According to PBEsol on rescaled r2SCAN geometries (VASP), Sn on P's site at the coherent twin boundary on (111) in InP (F-43m) (a rotation twin, charge -1) (remark: not checked against measurements; uncertain by about 0.005 eV from the potential step across the fault) has a dopant segregation energy at the site closest to the fault plane, taken from the side of the polar fault with the lower dopant energy, negative values meaning segregation is favored of 0.011 eV and a minimum segregation energy over sites near the planar fault, for the side of the polar fault on which the defect has the lower energy, negative if bound to the fault of 0.006 eV.
At the PW6B95-D3(BJ) on a saddle from the learned potential OrbMol-v2 level, the gas-phase abstraction MoOF4 + H → MoOF3 + HF (remark: not checked against measurements; DFT didn't confirm this saddle) shows a relative electronic energy of the doublet TS (separated reactants = 0) of 65.1 kJ mol⁻¹.